Relaxed structures from a DFT study of these cases:
- the reaction HfH3* + F* + H2(g) → HfH4* + HF(g) at a top Hf atom (originally bonded to 6 F) on amorphous HfOF2
- the reaction HfH4* → Hf vacancy + HfH4(g) at a top Hf atom (originally bonded to 6 F) on amorphous HfOF2
- the reaction Hf* + 4 F* → Hf vacancy + HfF4(g) at a top Hf atom (originally bonded to 6 F) on amorphous HfOF2
- the reaction Hf* + 4 F* + 4 H2(g) → Hf vacancy + HfH4(g) + 4 HF(g) at a top Hf atom (originally bonded to 6 F) on amorphous HfOF2
- the reaction HfH3* + F* + SiH4(g) → HfH4* + SiH3F(g) at a top Hf atom (originally bonded to 6 F) on amorphous HfOF2
- the reaction Hf* + 4 F* + 4 SiH4(g) → Hf vacancy + HfH4(g) + 4 SiH3F(g) at a top Hf atom (originally bonded to 6 F) on amorphous HfOF2
- a top Hf atom (originally bonded to 6 F) carrying 3 H (the surface has 3 F fewer) on amorphous HfOF2
- a top Hf atom (originally bonded to 6 F) carrying 4 H (the surface has 4 F fewer) on amorphous HfOF2

They can include metastable forms and reference structures, such as a clean host or a free molecule. Learned potentials proposed many of the starting structures, and made any amorphous part.

A slab (F48H4Hf26O26), relaxed in r2SCAN+rVV10 with the first 36 atoms held:
104
Lattice="11.8 0 0 0 11.8 0 0 0 32.5" pbc="T T F"
F 8.302 3.018 6
F 3.425 2.494 6.614
F 1.346 1.052 7.099
F 0.21 4.776 7.08
F 6.943 0.965 7.198
F 10.165 1.207 7.404
F 5.303 10.45 7.397
O 11.278 10.572 7.471
O 2.032 9.123 7.688
Hf 8.49 2.426 7.787
F 11.496 7.227 7.981
Hf 2.991 1.745 8.289
F 5.58 5.36 8.307
F 3.144 11.524 8.331
F 10.253 3.521 8.374
Hf 11.736 0.439 8.486
Hf 0.27 9.194 8.462
Hf 3.799 9.376 8.499
O 4.122 7.472 8.623
O 7.626 3.801 8.783
Hf 11.379 5.32 8.775
F 4.939 1.356 8.904
F 7.758 10.149 8.856
Hf 6.371 11.631 8.862
F 3.465 3.66 9.016
F 1.748 5.72 8.99
F 9.46 5.774 9.131
O 8.056 1.02 9.328
O 1.35 1.747 9.431
Hf 3.831 5.732 9.371
F 10.28 8.85 9.618
Hf 7.201 5.455 9.745
O 7.505 7.398 9.68
O 0.691 10.729 9.743
O 5.174 10.18 9.813
O 10.751 1.074 10.111
F 0.13 4.142 10.296
F 2.716 9.269 10.284
F 11.539 6.684 10.54
Hf 8.411 8.898 10.509
O 5.394 5.472 10.751
F 6.326 0.151 10.901
F 9.171 10.888 10.966
Hf 8.94 1.126 11.118
F 3.443 11.655 11.088
Hf 0.362 2.273 11.212
F 3.104 6.349 11.157
F 9.82 2.921 11.312
F 7.263 2.456 11.545
F 8.007 5.022 11.552
F 4.745 8.221 11.608
Hf 1.594 10.582 11.609
O 2.196 2.952 11.738
O 7.04 9.576 11.807
Hf 5.099 10.377 11.888
F 4.843 2.612 12.217
O 9.219 8.061 12.156
O 0.454 9.051 12.165
O 0.866 0.536 12.258
Hf 11.181 7.394 12.426
Hf 4.851 6.387 12.539
F 10.299 0.754 12.778
F 7.928 0.633 12.887
O 3.165 10.118 12.899
O 10.09 5.561 12.981
F 5.397 0.272 13.142
O 11.677 2.972 13.08
O 6.728 6.758 13.099
Hf 3.165 3.074 13.346
O 0.717 6.085 13.312
Hf 6.503 2.081 13.434
O 3.624 5.005 13.416
F 6.293 4.274 13.592
Hf 8.216 5.346 13.605
F 8.31 3.181 13.746
Hf 7.527 8.77 13.662
O 5.511 9.353 13.806
H 9.103 9.943 13.91
O 3.921 7.31 14.122
Hf 11.787 1.116 14.166
H 7.232 10.65 14.152
Hf 11.377 4.57 14.268
F 2.043 1.634 14.364
F 10.908 8.046 14.415
F 4.802 2.382 14.602
F 1.739 4.09 14.62
Hf 3.659 9.254 14.582
Hf 2.29 6.244 14.715
F 8.444 7.047 14.729
O 0.567 11.104 14.78
F 7.202 1.156 15.125
O 1.796 8.294 15.064
F 10.02 0.697 15.215
F 9.514 4.719 15.215
Hf 8.48 11.117 15.411
F 11.506 2.735 15.481
H 7.839 9.271 15.511
Hf 0.143 9.407 15.553
F 0.358 5.75 15.767
H 10.065 10.075 15.955
F 3.764 10.285 16.183
F 3.032 5.761 16.394
F 7.812 11.097 17.172
F 0.397 9.436 17.411

A slab (F48H4Hf26O26), relaxed in r2SCAN+rVV10 with the first 36 atoms held:
104
Lattice="11.8 0 0 0 11.8 0 0 0 32.5" pbc="T T F"
F 8.302 3.018 6
F 3.425 2.494 6.614
F 1.346 1.052 7.099
F 0.21 4.776 7.08
F 6.943 0.965 7.198
F 10.165 1.207 7.404
F 5.303 10.45 7.397
O 11.278 10.572 7.471
O 2.032 9.123 7.688
Hf 8.49 2.426 7.787
F 11.496 7.227 7.981
Hf 2.991 1.745 8.289
F 5.58 5.36 8.307
F 3.144 11.524 8.331
F 10.253 3.521 8.374
Hf 11.736 0.439 8.486
Hf 0.27 9.194 8.462
Hf 3.799 9.376 8.499
O 4.122 7.472 8.623
O 7.626 3.801 8.783
Hf 11.379 5.32 8.775
F 4.939 1.356 8.904
F 7.758 10.149 8.856
Hf 6.371 11.631 8.862
F 3.465 3.66 9.016
F 1.748 5.72 8.99
F 9.46 5.774 9.131
O 8.056 1.02 9.328
O 1.35 1.747 9.431
Hf 3.831 5.732 9.371
F 10.28 8.85 9.618
Hf 7.201 5.455 9.745
O 7.505 7.398 9.68
O 0.691 10.729 9.743
O 5.174 10.18 9.813
O 10.751 1.074 10.111
F 0.06 4.142 10.321
F 2.716 9.274 10.293
F 11.542 6.682 10.53
Hf 8.421 8.879 10.491
O 5.391 5.489 10.726
F 6.337 0.158 10.891
F 9.218 10.884 10.982
Hf 8.94 1.082 11.082
F 3.428 11.665 11.098
Hf 0.368 2.283 11.232
F 3.132 6.37 11.158
F 7.281 2.424 11.475
F 9.849 2.816 11.468
F 8.029 5.098 11.543
Hf 1.578 10.556 11.639
O 2.176 2.998 11.703
F 4.779 8.236 11.67
O 7.033 9.579 11.757
Hf 5.091 10.398 11.876
F 4.764 2.56 12.117
O 9.237 8.093 12.142
O 0.762 0.518 12.244
O 0.454 9.044 12.209
Hf 11.173 7.324 12.441
Hf 4.91 6.348 12.544
F 7.868 0.581 12.874
O 3.204 10.106 12.898
F 5.383 0.326 13.117
O 11.71 2.913 13.13
F 6.182 4.354 13.142
O 10.1 5.606 13.1
O 6.756 6.856 13.101
F 10.157 0.616 13.207
Hf 6.436 2.186 13.333
Hf 3.155 3.125 13.31
O 0.774 6.068 13.287
O 3.609 5.043 13.404
H 8.82 10.25 13.435
Hf 7.55 8.778 13.59
F 8.194 3.21 13.729
Hf 8.117 5.395 13.792
O 5.642 9.518 13.844
O 4.016 7.338 14.13
Hf 0.133 1.099 14.249
F 2.183 1.622 14.338
Hf 11.413 4.572 14.288
F 10.985 7.996 14.411
F 4.834 2.546 14.548
F 1.782 4.08 14.637
Hf 3.737 9.265 14.592
Hf 2.338 6.268 14.704
F 8.539 7.289 14.691
O 0.865 11.1 14.71
Hf 8.798 11.556 14.878
F 7.175 1.206 15
O 1.871 8.314 15.05
H 10.144 10.153 15.129
H 7.808 9.875 15.203
F 9.658 4.622 15.27
F 7.123 5.128 15.393
Hf 0.214 9.443 15.418
H 10.473 0.535 15.463
F 11.614 2.678 15.537
F 0.431 5.782 15.748
F 3.824 10.239 16.225
F 3.072 5.775 16.377
F 8.537 11.555 16.743
F 0.123 9.523 17.285

A slab (F48H4Hf26O26), relaxed in r2SCAN+rVV10 with the first 36 atoms held:
104
Lattice="11.8 0 0 0 11.8 0 0 0 32.5" pbc="T T F"
F 8.302 3.018 6
F 3.425 2.494 6.614
F 1.346 1.052 7.099
F 0.21 4.776 7.08
F 6.943 0.965 7.198
F 10.165 1.207 7.404
F 5.303 10.45 7.397
O 11.278 10.572 7.471
O 2.032 9.123 7.688
Hf 8.49 2.426 7.787
F 11.496 7.227 7.981
Hf 2.991 1.745 8.289
F 5.58 5.36 8.307
F 3.144 11.524 8.331
F 10.253 3.521 8.374
Hf 11.736 0.439 8.486
Hf 0.27 9.194 8.462
Hf 3.799 9.376 8.499
O 4.122 7.472 8.623
O 7.626 3.801 8.783
Hf 11.379 5.32 8.775
F 4.939 1.356 8.904
F 7.758 10.149 8.856
Hf 6.371 11.631 8.862
F 3.465 3.66 9.016
F 1.748 5.72 8.99
F 9.46 5.774 9.131
O 8.056 1.02 9.328
O 1.35 1.747 9.431
Hf 3.831 5.732 9.371
F 10.28 8.85 9.618
Hf 7.201 5.455 9.745
O 7.505 7.398 9.68
O 0.691 10.729 9.743
O 5.174 10.18 9.813
O 10.751 1.074 10.111
F 0.081 4.15 10.312
F 2.719 9.278 10.294
F 11.532 6.686 10.532
Hf 8.414 8.889 10.481
O 5.384 5.49 10.728
F 6.337 0.146 10.902
F 9.188 10.884 10.982
Hf 8.947 1.095 11.114
F 3.434 11.66 11.089
Hf 0.362 2.288 11.215
F 3.116 6.367 11.157
F 9.826 2.867 11.391
F 7.268 2.402 11.504
F 8.011 5.086 11.55
Hf 1.573 10.569 11.63
O 2.168 3.022 11.697
F 4.757 8.235 11.669
O 7.018 9.561 11.754
Hf 5.08 10.395 11.87
F 4.738 2.539 12.133
O 9.212 8.107 12.148
O 0.437 9.058 12.189
O 0.822 0.547 12.25
Hf 11.157 7.345 12.434
Hf 4.87 6.344 12.537
F 7.853 0.578 12.934
O 3.183 10.122 12.908
F 10.215 0.695 12.969
F 5.361 0.308 13.125
O 11.69 2.964 13.096
O 10.083 5.619 13.093
O 6.72 6.81 13.11
F 6.172 4.308 13.153
Hf 3.125 3.129 13.314
O 0.76 6.106 13.288
Hf 6.405 2.163 13.354
O 3.595 5.046 13.414
H 8.764 10.242 13.52
Hf 7.511 8.703 13.563
F 8.176 3.164 13.765
Hf 8.103 5.348 13.797
O 5.625 9.508 13.833
O 3.988 7.35 14.126
Hf 0.055 1.159 14.205
F 2.108 1.641 14.335
Hf 11.403 4.604 14.28
F 10.946 8.038 14.398
F 4.788 2.528 14.559
F 1.767 4.118 14.638
Hf 3.719 9.279 14.593
Hf 2.316 6.296 14.711
F 8.525 7.237 14.677
O 0.661 11.143 14.757
Hf 8.571 11.432 14.969
F 7.065 1.157 15.06
O 1.843 8.353 15.054
H 7.727 9.708 15.242
F 9.64 4.62 15.26
F 10.165 0.78 15.439
F 7.102 5.099 15.399
H 10.024 10.119 15.389
F 11.643 2.754 15.511
Hf 0.156 9.442 15.471
F 0.403 5.827 15.746
F 3.791 10.294 16.202
F 3.044 5.819 16.392
H 8.021 11.161 16.656
F 0.157 9.487 17.343

A slab (F48H4Hf26O26), relaxed in r2SCAN+rVV10 with the first 36 atoms held:
104
Lattice="11.8 0 0 0 11.8 0 0 0 32.5" pbc="T T F"
F 8.302 3.018 6
F 3.425 2.494 6.614
F 1.346 1.052 7.099
F 0.21 4.776 7.08
F 6.943 0.965 7.198
F 10.165 1.207 7.404
F 5.303 10.45 7.397
O 11.278 10.572 7.471
O 2.032 9.123 7.688
Hf 8.49 2.426 7.787
F 11.496 7.227 7.981
Hf 2.991 1.745 8.289
F 5.58 5.36 8.307
F 3.144 11.524 8.331
F 10.253 3.521 8.374
Hf 11.736 0.439 8.486
Hf 0.27 9.194 8.462
Hf 3.799 9.376 8.499
O 4.122 7.472 8.623
O 7.626 3.801 8.783
Hf 11.379 5.32 8.775
F 4.939 1.356 8.904
F 7.758 10.149 8.856
Hf 6.371 11.631 8.862
F 3.465 3.66 9.016
F 1.748 5.72 8.99
F 9.46 5.774 9.131
O 8.056 1.02 9.328
O 1.35 1.747 9.431
Hf 3.831 5.732 9.371
F 10.28 8.85 9.618
Hf 7.201 5.455 9.745
O 7.505 7.398 9.68
O 0.691 10.729 9.743
O 5.174 10.18 9.813
O 10.751 1.074 10.111
F 0.064 4.132 10.316
F 2.718 9.279 10.29
F 11.537 6.675 10.539
Hf 8.424 8.875 10.495
O 5.392 5.485 10.726
F 6.329 0.161 10.89
F 9.222 10.881 10.986
Hf 8.941 1.08 11.073
F 3.432 11.674 11.098
Hf 0.375 2.278 11.243
F 3.129 6.363 11.16
F 7.289 2.43 11.489
F 9.855 2.805 11.485
F 8.031 5.108 11.546
F 4.781 8.228 11.638
Hf 1.57 10.559 11.634
O 2.184 2.989 11.722
O 7.046 9.588 11.776
Hf 5.079 10.4 11.876
F 4.791 2.546 12.137
O 9.228 8.072 12.136
O 0.448 9.044 12.189
O 0.766 0.517 12.259
Hf 4.907 6.354 12.538
Hf 11.171 7.33 12.452
F 7.878 0.571 12.847
O 3.185 10.114 12.89
F 5.408 0.318 13.139
O 11.706 2.908 13.141
O 10.103 5.606 13.112
O 6.755 6.867 13.107
F 10.185 0.564 13.227
F 6.208 4.347 13.154
Hf 3.182 3.118 13.318
O 0.775 6.07 13.292
Hf 6.467 2.17 13.355
O 3.628 5.037 13.403
H 8.953 10.146 13.497
Hf 7.519 8.77 13.596
F 8.215 3.205 13.746
Hf 8.126 5.396 13.798
O 5.589 9.494 13.792
O 4.003 7.341 14.113
Hf 0.151 1.114 14.279
Hf 11.422 4.573 14.296
F 2.21 1.625 14.355
F 11 8.027 14.416
F 4.873 2.537 14.569
F 1.798 4.083 14.627
Hf 3.71 9.268 14.583
Hf 2.341 6.265 14.704
F 8.543 7.301 14.691
O 0.872 11.114 14.769
Hf 8.885 11.55 14.833
F 7.271 1.172 15.025
O 1.868 8.308 15.055
H 10.207 10.189 15.225
F 9.666 4.627 15.28
F 7.613 9.964 15.305
F 7.135 5.142 15.404
H 10.466 0.652 15.482
Hf 0.226 9.452 15.476
F 11.664 2.712 15.556
F 0.442 5.779 15.756
F 3.842 10.245 16.212
F 3.09 5.773 16.372
H 9.059 11.525 16.628
F 0.197 9.48 17.346

A slab (F48H4Hf26O26), relaxed in r2SCAN+rVV10 with the first 36 atoms held:
104
Lattice="11.8 0 0 0 11.8 0 0 0 32.5" pbc="T T F"
F 8.302 3.018 6
F 3.425 2.494 6.614
F 1.346 1.052 7.099
F 0.21 4.776 7.08
F 6.943 0.965 7.198
F 10.165 1.207 7.404
F 5.303 10.45 7.397
O 11.278 10.572 7.471
O 2.032 9.123 7.688
Hf 8.49 2.426 7.787
F 11.496 7.227 7.981
Hf 2.991 1.745 8.289
F 5.58 5.36 8.307
F 3.144 11.524 8.331
F 10.253 3.521 8.374
Hf 11.736 0.439 8.486
Hf 0.27 9.194 8.462
Hf 3.799 9.376 8.499
O 4.122 7.472 8.623
O 7.626 3.801 8.783
Hf 11.379 5.32 8.775
F 4.939 1.356 8.904
F 7.758 10.149 8.856
Hf 6.371 11.631 8.862
F 3.465 3.66 9.016
F 1.748 5.72 8.99
F 9.46 5.774 9.131
O 8.056 1.02 9.328
O 1.35 1.747 9.431
Hf 3.831 5.732 9.371
F 10.28 8.85 9.618
Hf 7.201 5.455 9.745
O 7.505 7.398 9.68
O 0.691 10.729 9.743
O 5.174 10.18 9.813
O 10.751 1.074 10.111
F 0.107 4.182 10.303
F 2.788 9.291 10.308
F 11.425 6.581 10.546
Hf 8.428 8.894 10.477
O 5.407 5.466 10.749
F 6.345 0.129 10.892
F 9.185 10.877 11.011
Hf 8.94 1.101 11.126
Hf 0.371 2.324 11.15
F 3.13 6.326 11.182
F 3.413 11.603 11.174
F 9.841 2.872 11.43
F 7.283 2.485 11.527
O 2.216 3.081 11.626
F 8.036 5.049 11.555
F 4.832 8.158 11.655
Hf 1.549 10.496 11.736
O 0.544 8.762 11.826
O 7.053 9.503 11.787
Hf 5.04 10.319 11.852
O 0.911 0.635 12.061
F 4.785 2.55 12.132
O 9.228 8.093 12.198
Hf 11.226 7.315 12.439
Hf 4.85 6.301 12.571
F 7.839 0.624 12.86
O 3.237 9.959 12.931
F 10.218 0.705 12.996
O 10.106 5.417 12.996
F 5.309 0.244 13.057
O 0.006 2.89 13.08
O 6.74 6.71 13.185
Hf 6.4 2.033 13.348
Hf 3.099 3.057 13.271
F 6.228 4.299 13.367
O 3.595 4.979 13.442
O 0.718 6.019 13.374
Hf 7.564 8.563 13.549
Hf 8.248 5.234 13.624
O 0.616 10.7 13.674
O 5.66 9.484 13.795
F 8.122 3.098 13.927
Hf 0.145 0.931 13.999
O 3.97 7.335 14.109
F 2.149 1.471 14.274
Hf 11.394 4.433 14.309
F 11.055 8.34 14.276
H 7.979 10.381 14.338
F 4.762 2.462 14.537
F 8.64 6.987 14.636
F 1.759 3.968 14.666
Hf 2.325 6.193 14.738
Hf 3.696 9.265 14.735
F 6.715 0.871 15.06
O 1.866 8.17 15.13
F 9.507 4.609 15.229
H 4.545 11.06 15.27
F 11.341 2.52 15.367
Hf 0.478 9.624 15.375
H 7.181 8.804 15.493
Hf 6.385 10.59 15.532
F 0.384 5.598 15.796
F 11.643 11.684 15.756
F 2.317 10.44 15.883
H 5.105 9.202 16.165
F 3.084 5.689 16.403
F 11.175 9.275 16.881
F 6.921 10.827 17.325

A slab (F48H4Hf26O26), relaxed in r2SCAN+rVV10 with the first 36 atoms held:
104
Lattice="11.8 0 0 0 11.8 0 0 0 32.5" pbc="T T F"
F 8.302 3.018 6
F 3.425 2.494 6.614
F 1.346 1.052 7.099
F 0.21 4.776 7.08
F 6.943 0.965 7.198
F 10.165 1.207 7.404
F 5.303 10.45 7.397
O 11.278 10.572 7.471
O 2.032 9.123 7.688
Hf 8.49 2.426 7.787
F 11.496 7.227 7.981
Hf 2.991 1.745 8.289
F 5.58 5.36 8.307
F 3.144 11.524 8.331
F 10.253 3.521 8.374
Hf 11.736 0.439 8.486
Hf 0.27 9.194 8.462
Hf 3.799 9.376 8.499
O 4.122 7.472 8.623
O 7.626 3.801 8.783
Hf 11.379 5.32 8.775
F 4.939 1.356 8.904
F 7.758 10.149 8.856
Hf 6.371 11.631 8.862
F 3.465 3.66 9.016
F 1.748 5.72 8.99
F 9.46 5.774 9.131
O 8.056 1.02 9.328
O 1.35 1.747 9.431
Hf 3.831 5.732 9.371
F 10.28 8.85 9.618
Hf 7.201 5.455 9.745
O 7.505 7.398 9.68
O 0.691 10.729 9.743
O 5.174 10.18 9.813
O 10.751 1.074 10.111
F 0.122 4.152 10.301
F 2.729 9.246 10.292
Hf 8.409 8.908 10.483
F 11.487 6.681 10.598
O 5.385 5.495 10.725
F 6.313 0.148 10.884
F 9.164 10.91 11.003
Hf 8.905 1.137 11.134
F 3.41 11.623 11.091
Hf 0.337 2.287 11.184
F 3.109 6.332 11.169
F 9.818 2.913 11.332
F 7.249 2.492 11.476
F 8.001 5.121 11.568
Hf 1.6 10.531 11.604
O 2.178 2.925 11.685
F 4.782 8.193 11.656
O 7.025 9.54 11.773
Hf 5.053 10.345 11.863
F 4.733 2.536 12.125
O 0.793 0.488 12.245
O 9.238 8.21 12.214
O 0.484 9.019 12.167
Hf 11.17 7.369 12.504
Hf 4.854 6.3 12.559
F 7.784 0.646 12.837
O 3.169 10.049 12.936
F 10.143 0.848 12.973
F 5.277 0.272 13.051
O 11.704 2.993 13.054
O 10.072 5.619 13.101
F 6.147 4.336 13.167
O 6.702 6.813 13.16
Hf 6.38 2.094 13.324
Hf 3.09 3.052 13.322
O 0.738 6.099 13.348
O 3.565 4.976 13.408
Hf 7.543 8.623 13.568
Hf 8.076 5.305 13.821
O 5.611 9.527 13.787
F 8.084 3.123 13.858
Hf 0.01 1.093 14.093
O 3.952 7.353 14.072
F 2.051 1.51 14.329
Hf 11.363 4.577 14.264
H 7.9 10.469 14.329
F 4.739 2.495 14.539
F 11.025 8.286 14.464
F 8.647 7.186 14.623
F 1.723 3.995 14.653
Hf 2.351 6.183 14.73
Hf 3.662 9.279 14.716
O 11.672 11.137 14.899
F 6.679 0.932 15.039
O 1.889 8.143 15.159
H 4.468 11.101 15.249
F 9.601 4.586 15.253
F 11.342 2.529 15.442
F 7.081 5.172 15.434
H 7.134 8.899 15.505
Hf 6.321 10.664 15.517
Hf 0.424 9.429 15.654
F 0.408 5.694 15.779
F 2.246 10.418 15.861
H 5.052 9.258 16.156
F 3.111 5.649 16.382
F 6.882 10.905 17.304
F 11.582 9.222 17.402

A slab (F48H4Hf26O26), relaxed in r2SCAN+rVV10 with the first 36 atoms held:
104
Lattice="11.8 0 0 0 11.8 0 0 0 32.5" pbc="T T F"
F 8.302 3.018 6
F 3.425 2.494 6.614
F 1.346 1.052 7.099
F 0.21 4.776 7.08
F 6.943 0.965 7.198
F 10.165 1.207 7.404
F 5.303 10.45 7.397
O 11.278 10.572 7.471
O 2.032 9.123 7.688
Hf 8.49 2.426 7.787
F 11.496 7.227 7.981
Hf 2.991 1.745 8.289
F 5.58 5.36 8.307
F 3.144 11.524 8.331
F 10.253 3.521 8.374
Hf 11.736 0.439 8.486
Hf 0.27 9.194 8.462
Hf 3.799 9.376 8.499
O 4.122 7.472 8.623
O 7.626 3.801 8.783
Hf 11.379 5.32 8.775
F 4.939 1.356 8.904
F 7.758 10.149 8.856
Hf 6.371 11.631 8.862
F 3.465 3.66 9.016
F 1.748 5.72 8.99
F 9.46 5.774 9.131
O 8.056 1.02 9.328
O 1.35 1.747 9.431
Hf 3.831 5.732 9.371
F 10.28 8.85 9.618
Hf 7.201 5.455 9.745
O 7.505 7.398 9.68
O 0.691 10.729 9.743
O 5.174 10.18 9.813
O 10.751 1.074 10.111
F 0.104 4.182 10.304
F 2.789 9.296 10.308
F 11.433 6.582 10.543
Hf 8.426 8.89 10.484
O 5.407 5.468 10.751
F 6.359 0.121 10.896
F 9.172 10.878 11.021
Hf 8.937 1.104 11.126
Hf 0.37 2.324 11.15
F 3.13 6.326 11.182
F 3.424 11.613 11.176
F 9.838 2.874 11.43
F 7.272 2.496 11.521
O 2.216 3.086 11.623
F 8.04 5.045 11.552
F 4.824 8.161 11.659
Hf 1.552 10.498 11.735
O 0.547 8.764 11.828
O 7.044 9.48 11.792
Hf 5.044 10.32 11.85
O 0.916 0.637 12.06
F 4.783 2.547 12.134
O 9.234 8.076 12.194
Hf 11.23 7.314 12.435
Hf 4.851 6.307 12.571
F 7.842 0.663 12.869
O 3.242 9.964 12.924
F 10.222 0.705 12.986
O 10.113 5.414 12.993
F 5.343 0.243 13.067
O 0.009 2.891 13.08
O 6.75 6.705 13.176
Hf 6.402 2.055 13.35
Hf 3.095 3.06 13.269
F 6.229 4.296 13.371
O 3.599 4.981 13.442
O 0.722 6.017 13.374
Hf 8.257 5.235 13.619
Hf 7.576 8.549 13.566
O 0.621 10.701 13.673
O 5.663 9.489 13.803
F 8.13 3.107 13.927
Hf 0.144 0.929 13.997
O 3.968 7.34 14.111
F 2.148 1.473 14.274
Hf 11.4 4.433 14.31
F 11.051 8.339 14.273
F 8.162 10.409 14.306
F 4.759 2.461 14.538
F 8.646 6.982 14.643
F 1.762 3.969 14.668
Hf 2.327 6.195 14.74
Hf 3.681 9.271 14.736
F 6.731 0.902 15.104
O 1.859 8.17 15.132
F 9.515 4.61 15.229
H 4.522 11.096 15.206
F 11.344 2.518 15.366
Hf 0.467 9.623 15.374
H 7.094 8.78 15.486
Hf 6.361 10.632 15.463
F 0.389 5.598 15.799
F 11.628 11.681 15.751
F 2.304 10.443 15.884
H 5.061 9.299 16.166
F 3.09 5.684 16.4
F 11.176 9.277 16.89
H 6.77 10.471 17.24
